Simulation summary

Formula, Symmetry, System, Functional, Volume [Å³/atom]
Ta7Fe, Im-3m, -, EAM (force field), 17.0
Sc6In2CN, No. 123, -, MACE-MPA-0 (machine-learned potential), 18.3
CaTiGe2O7, No. 5, +0.5% biaxial strain in the (001) plane, MACE-MPA-0 (machine-learned potential), 12.9
La3Pt2O7, No. 139, -, DFT-PBEsol, 13.8
CoCN2, No. 194, -, SevenNet-l3i5 (machine-learned potential), 10.0
LaRu12, No. 139, -, DFT-r2SCAN, 15.3
InNbP2O8, C2/m, at 3 GPa, PET-OMAD-S (machine-learned potential), 14.0
TaPt8, No. 139, -, DFT-PBEsol, 15.2
RuCoSi, P4/nmm, +3% biaxial strain in the (001) plane, SevenNet-l3i5 (machine-learned potential), 12.8
BaPO3, Fm-3m, -, DFT-HSE06, 11.7
LaPtGe2Si, No. 107, -, DFT-r2SCAN, 19.6
BeMg3S2Se2, No. 160, -0.75% biaxial strain in the (10-10) plane, DFT-PBEsol, 21.9